DFT results

We ran DFT-LDA on In₂Te₂ClBr (Cm, monoclinic) and found that its hole mass (harmonic mean over directions) is 0.774 m_e. When Al₃Sb₂Se (Immm, orthorhombic) is calculated with HSE12s+SOC, the calculated band gap is 0.0 eV.